Compound, Symmetry, System, Theory, Remark, Result
solid Fe(C15H23Si2)2 (C15H23Si2 has SMILES C[Si](C)(C)c1cc([Si](C)(C)C)[c-]2ccccc12), -, "molecular crystal, space group P21/c, Z = 4 in the primitive cell", r²SCAN+rVV10//rev-vdW-DF2, the same calculation in rev-vdW-DF2 missed its lab check on differences between like compounds, "electronic energy change on sublimation (no vibrational terms) 152.9 kJ/mol; subl. enthalpy (298 K, ΔE_static − 2RT approximation) 148.0 kJ/mol"
amorphous In-Ga-Zn oxide (In:Ga:Zn = 3:1:1), -, "In atom (bonded to 5 O; 2.85 Å from the defect) at interstitial H (charge -1; as a hydroxyl; nearest metals In at 2.6 Å, Zn at 2.8 Å, In at 2.8 Å, In at 2.9 Å and In at 3.0 Å)", HSE06 on r²SCAN geometries, "such values missed their lab check, which had only other elements; a learned potential made the glass; it may ionize in a larger cell; metals trap two of the electrons, and in HSE06 such forms are almost never as stable as charge +1; includes a lasting rearrangement of the glass", C_Q(¹¹⁵In) -319 MHz
a-InZnO (In:Zn = 1:2), -, "O atom (bonded to 3 In and 2 Zn; 3.19 Å from the defect) at an O vacancy (charge +2; the missing O was bonded to 2 In and 1 Zn; nearest metals In at 2.1 Å, Zn at 2.2 Å, In at 2.3 Å, Zn at 2.6 Å and Zn at 3.2 Å)", LAK on r²SCAN geometries, such values missed their lab check; a learned potential made the glass, ¹⁷O C_Q -3.24 MHz
monoclinic zirconium(IV) oxide, No. 14, "tantalum–chlorine complex (TaZr–ClO), charge +1, spin 1/2, on the O site with 3 Zr at a mean 2.09 Å, about C1 symmetry, nucleus: Ta with 6 O at 2.03 to 2.20 Å and 1 Cl at 2.37 Å, part of the defect and with the most spin", PBEsol on HSE06 geometries, "transition-metal guests' couplings missed their lab check; the orbital term is left out, and may be large; the isotropic part lacks core polarization", tantalum-181 axial hyperfine constant (A∥ − a)/2 42.0 MHz
reaction Rh(cod)(Cp)* → Rh(cyclo[CH2CH2CHCHCH2CHCHCH])(Cp)* + H* on Rh(111) precovered with 7.6 CO per nm², -, "1.57 nm² cell, cod: 1,5-cyclooctadiene", harmonic transition-state theory on rev-vdW-DF2, "this method missed its lab check on clean surfaces' barriers; the barrier may be too high, as the path starts above the reactants' lowest state; any barrier to entering the layer is left out; may be too fast, as any rise to the separated fragments isn't counted", "log10 γ (reaction probability per gas-phase collision with the surface, no blocking by the layer, 300 °C) 0.0"
clean Cu(111), -, "reaction SiH3(NiPr2) → SiH3* + NiPr2* (dissociative adsorption), 0.88 nm² surface cell", rev-vdW-DF2//r²SCAN+rVV10, not checked against measurements, "adsorption energy before reaction (negative if bound) -0.69 eV; E_rxn (product vs. separated reactants) -0.08 eV; energy of reaction from isolated reactants to product, at the best site identified -0.25 eV"
O adsorbed at 3.1 per nm² on Ge(100)-(2×1) with one H terminating each dimer atom, -, "reaction H2O(g) → O(surface) + H2(g), 1.28 nm² surface cell", rev-vdW-DF2//r²SCAN+rVV10, "r2SCAN+rVV10 missed its lab check on metals; a rebuilt layer, which a real surface needn't reach", mean differential reaction energy over the range from zero to this coverage -0.18 eV
amorphous oxide with a metal composition of In:Ga:Zn = 1:2:1, -, "O atom (bonded to 2 Ga and 1 Zn; 2.91 Å from the defect) at an O vacancy holding one H (charge -1; as H on metal; the missing O was bonded to 1 In and 2 Zn; nearest metals Zn at 1.7 Å, Zn at 1.9 Å, In at 2.3 Å, Ga at 3.3 Å and Ga at 3.7 Å)", HSE06 on r²SCAN geometries, "such values missed their lab check; a learned potential made the glass; metals trap two of the electrons, and in HSE06 such forms are almost never as stable as charge +1", ¹⁷O C_Q 6.07 MHz
m-hafnium(IV) oxide, -, "bromine on the oxygen site (BrO), Wyckoff 4e, neighbour shell 3 × Hf + 1 × O, d_avg = 2.19 Å", r2SCAN, -, unpaired-electron count n_unp at a net charge of +3 0.0
InAlP₂ (P-4m2) doped with silicon to 3.4×10²⁰ cm⁻³ (3.12% of the indium sites), -, "ordered alloy, periodically repeated neutral dopants, lattice constants fixed at the undoped r2SCAN values, no SOC", LAK on r²SCAN geometries, the same calculation in HSE06 missed its lab check, calculated doping-induced band gap change between the host-like band edges -0.059 eV
bilayer of H-MoSTe (Te-Mo-S from the bottom) on H-MoSTe (S-Mo-Te from the bottom) in AbA BaB stacking, -, "stacking sequence read from the bottom up, capital letters denote anions", LDA, not checked against measurements, calculated band gap Eg 0.9 eV
vitreous SiO₂, -, "one NH3 molecule, at one cell's bottleneck, in a ring of 11 Si and 11 O atoms, centred 2.2 Å from the nearest atom of the undisturbed glass, closest contact H to O 2.10 Å", r²SCAN on r²SCAN+rVV10 geometries, not checked against measurements; a learned potential made the glass; a lower path may be missing, "permeation energy barrier ΔE_perm (top of the easiest pathway through the glass, with the free gas as zero) 0.69 eV; diffusion energy barrier ΔE_diff (top of the easiest pathway through the glass, with the lowest-energy site as zero) 1.21 eV"